Simulation summary

formula  system  theory  remark  result
free-standing (001) slab of tetragonal (P42/nmc) ZrO2 with 6 cation layers  indexed on a 3.6 × 3.6 × 5.2 Å cell, with 2 × (O replaced by 2 F) on each face per 26 Å² cell  LDA on r2SCAN+rVV10 geometries  not checked against measurements; the bare film is only metastable; it may have no barrier to the lower form; only metastable  ΔE per O → 2 F exchange vs. the bare slab (HF in, H2O out, negative if favorable) -2.165 eV
free-standing Hf0.5Zr0.5O2 slab (parent phase: polar orthorhombic Pca21, orientation: (011), cation layers: 8)  polar axis c, Hf and Zr in alternate planes, with 1 HF taken up on each face per 37 Å² cell  PBEsol on r2SCAN+rVV10 geometries  not checked against measurements; includes the effect of the field from its faces' net charge; the bare film is only metastable; it may have no barrier to the lower form; only metastable  binding energy per adsorbed HF relative to the pristine film (negative for favorable binding) -2.371 eV
a free-standing (101) film of 4 cation layers cut from polar orthorhombic (Pca21) HfO2  polar axis c, with 1 × (OH⁻ added on the positive face and H⁺ added on the negative face) per 36 Å² cell  LDA on r2SCAN+rVV10 geometries  not checked against measurements; the bare film is only metastable  ΔE_rxn per pair of charges added to the faces (clean-slab reference, H2O consumed, exothermic if negative) -2.913 eV
unsupported (001) nanosheet of 6 cation layers taken from the θ polymorph of Al2O3 (C2/m)  indexed on a 11.8 × 2.9 × 5.6 Å cell, 2×1 cell, with 2 HF taken up on each face per 34 Å² cell  r2SCAN+rVV10  not checked against measurements  binding energy per adsorbed HF relative to the pristine film (negative for favorable binding) -3.185 eV